In3Al2P4Bi (space group R3m)
functional: PBEsol
G_VRH: 29.27 GPa
Young's modulus (Voigt–Reuss–Hill average): 75.99 GPa
C11: 106.1 GPa
C12: 46.09 GPa
C13: 35.45 GPa
C33: 119.0 GPa

Ti4C2SbAs (space group P-6m2, no. 187)
functional: optB88-vdW
density of states within about 0.2 eV of the Fermi energy: 0.579 states/eV per atom

W3Mo5 (space group P4/mmm, no. 123), same cell size and shape as W3Cr5
functional: HSE06
remark: without LO-TO splitting
highest phonon wavenumber at q = 0 (without LO–TO splitting): 339 1/cm

Sr2LuWO6 (space group C2/m, no. 12), shear strain of +2.25% between the [100] and [010] directions
functional: PBEsol
density of states within about 0.2 eV of the Fermi energy: 0.332 states/eV per atom
strain energy per atom: 0.999 meV atom⁻¹
shear stress τ: 1.104 GPa